Simulation summary

one zirconium atom on an unsupported 1T-HfS<sub>2</sub> monolayer with two sulfur vacancies, one on each side, at the closest possible distance, as adsorbed, periodic sheet model with 46 atoms
functional: HSE06+rVV10 on r²SCAN+rVV10 geometries
highest filled level relative to the vacuum (on the atom's side): -5.60 eV
lowest empty level relative to the vacuum (on the atom's side): -4.75 eV